DFT results

We ran PBEsol on ZrPt<sub>3</sub>Si<sub>3</sub>Ge (Pm) ((001)-plane biaxial strain: -2%) and found that its mean atomic volume is 15.6 Å3/atom.